Calculations on Lu2Mn3NiSn4 (space group No. 21) with HSE06 hybrid DFT yield a magnetization M of 1.26 Bohr magnetons per atom.
With r2SCAN+SOC, we obtain for CsRbTeF6 (space group No. 143) (remark: doubtful) a direction-averaged hole mass mh (harmonic mean) of 7.026 m0.
Calculations on PtIrSi (space group P4/nmm) (on the lattice of PtNiSi) with HSE06 hybrid DFT yield an electronic density of states near the Fermi level (within about 0.2 eV) of 0.281 states/eV per atom.
With DFT-LDA, we obtain for Ag4Hg (space group No. 71) (remark: without LO-TO splitting) a highest phonon wavenumber at q = 0 (without LO–TO splitting) of 176 cm^-1.